{"compound": "LaMg₂I₇ (lanthanum magnesium iodide)", "space_group": "Cmcm, #63", "method": "r2SCAN", "conduction-band effective mass [m_e]": 1.17}
{"compound": "Cd₃AsSeCl", "space_group": "Cm, #8", "method": "r2SCAN", "conduction-band effective mass [m_e]": 0.12}
{"compound": "SrMn₂Sb₂ (strontium manganese antimonide)", "space_group": "P-3m1, #164", "method": "r2SCAN", "conduction-band effective mass [m_e]": 0.79}
{"compound": "Na2MnSbCl", "space_group": "P4/nmm", "method": "r2SCAN+rVV10", "conduction-band effective mass [m_e]": 2.59}
{"compound": "Li₁₀Hf₂MoN₈ (lithium hafnium molybdenum nitride)", "space_group": "P2₁/m, #11", "method": "r2SCAN", "conduction-band effective mass [m_e]": 5.80}
{"compound": "aluminum oxyiodide", "space_group": "Pmmn, #59", "method": "r2SCAN", "conduction-band effective mass [m_e]": 0.74}
{"compound": "AgInP₂Se₆", "space_group": "R3, #146", "method": "r2SCAN", "conduction-band effective mass [m_e]": 0.25}
{"compound": "Cr₂Se₂ICl", "space_group": "Pmm2, #25", "method": "r2SCAN+rVV10", "conduction-band effective mass [m_e]": 0.60}
{"compound": "YScS₃ (yttrium scandium sulfide)", "space_group": "Cmcm, #63", "method": "r2SCAN+rVV10", "conduction-band effective mass [m_e]": 0.60}
{"compound": "indium selenoiodide", "space_group": "Pnma, #62", "method": "r2SCAN", "conduction-band effective mass [m_e]": 0.25}
{"compound": "YAgSe₂ (yttrium silver selenide)", "space_group": "P2₁2₁2₁, #19", "method": "r2SCAN", "conduction-band effective mass [m_e]": 0.98}
{"compound": "CsAgPdCl₆ (cesium silver palladium chloride)", "space_group": "F-43m, #216", "method": "r2SCAN", "conduction-band effective mass [m_e]": 0.39}
{"compound": "AgCdScI₆ (silver cadmium scandium iodide)", "space_group": "P312, #149", "method": "r2SCAN+rVV10", "conduction-band effective mass [m_e]": 0.61}
{"compound": "RbBiF₄ (rubidium bismuth fluoride)", "space_group": "Cmc2₁, #36", "method": "r2SCAN", "conduction-band effective mass [m_e]": 0.93}
{"compound": "PbHfS₃ (lead hafnium sulfide)", "space_group": "Pnma, #62", "method": "r2SCAN+rVV10", "conduction-band effective mass [m_e]": 0.72}
{"compound": "ullmannite-type IrSbSe", "space_group": "P2₁3, #198", "method": "r2SCAN", "conduction-band effective mass [m_e]": 1.14}
{"compound": "gallium phosphate", "space_group": "I-4, #82", "method": "r2SCAN", "conduction-band effective mass [m_e]": 0.56}
{"compound": "Hg5As2I4", "space_group": "I-4", "method": "r2SCAN+rVV10", "conduction-band effective mass [m_e]": 0.14}
{"compound": "indium monotelluride", "space_group": "R3m, #160", "experiment": "InTe (tetragonal, I4/mcm): electron mass = 0.09 m_e", "method": "r2SCAN", "conduction-band effective mass [m_e]": 0.15}
{"compound": "α-tin selenide", "method": "r2SCAN", "conduction-band effective mass [m_e]": 0.19}
{"compound": "Sn2SiS4", "space_group": "C2/c", "method": "r2SCAN+rVV10", "conduction-band effective mass [m_e]": 0.57}
{"compound": "YAgS2", "space_group": "I41/amd", "method": "r2SCAN", "conduction-band effective mass [m_e]": 0.30}
{"compound": "MgAl₂Te₂S₂", "space_group": "P-3m1, #164", "method": "r2SCAN", "conduction-band effective mass [m_e]": 0.35}
{"compound": "BaIn2Se4", "space_group": "Pnma", "method": "r2SCAN+rVV10", "conduction-band effective mass [m_e]": 0.12}
{"compound": "2H delafossite silver aluminate", "method": "r2SCAN", "conduction-band effective mass [m_e]": 0.54}
{"compound": "SD-Li₂PO₂N", "method": "r2SCAN", "conduction-band effective mass [m_e]": 0.60}
{"compound": "Ga₄GeS₄", "space_group": "I-4, #82", "method": "r2SCAN", "conduction-band effective mass [m_e]": 0.21}
{"compound": "Zn2P2Se6", "space_group": "C2/m", "method": "r2SCAN", "conduction-band effective mass [m_e]": 0.29}
{"compound": "T2-MgAl₂C₂", "space_group": "P-3m1, #164", "method": "r2SCAN", "conduction-band effective mass [m_e]": 0.38}
{"compound": "CsGaSe2", "space_group": "C2/c", "method": "r2SCAN", "conduction-band effective mass [m_e]": 0.82}
{"compound": "LiSr₂Fe₂N₃ (lithium strontium iron nitride)", "space_group": "C2/c, #15", "method": "r2SCAN", "conduction-band effective mass [m_e]": 1.60}
{"compound": "CrSI", "space_group": "Pmmn, #59", "method": "r2SCAN+rVV10", "conduction-band effective mass [m_e]": 0.78}